At the r²SCAN level, substitutional Cu on the Si sublattice at the (211) twin boundary in C11b MoSi2 (Si substitutional site, 1.2 Å off the boundary plane, 1 solute/0.85 nm²) (remark: not checked against measurements) shows an energy change on moving the solute from a substitutional site in bulk MoSi2 to the segregation site of -0.50 eV.